Formula  Case  Functional  G₀W₀(HSE06) fundamental gap [eV]  G0W0/HSE06 lowest spin-allowed direct bandgap [eV]  Energy separation between spin-up and spin-down conduction band minima from one-shot GW on HSE06 [eV]  VBM spin splitting (G0W0, HSE06 starting point) [eV]  measured
rocksalt NiO  start: HSE06  G0W0@HSE06  5.00  5.37  0.00  0.00  band gap = 3.55 eV (dip-coated, fired at 400 C)